Calculated properties

compound	case	theory	e²qQ/h (⁹¹Zr) [MHz]	net spin within the atom's Voronoi cell [electrons]
monoclinic ZrO2	Cl_O–N_O center, charge +3, spin 1/2, on the O site with 3 Zr at a mean 2.09 Å and the O site with 3 Zr at a mean 2.09 Å, about C1 symmetry, nucleus: Zr with 7 O at 2.03 to 2.28 Å, 3.1 Å from the atom with the most spin	DD-PBE0 on HSE06 geometries	-27.7	0.011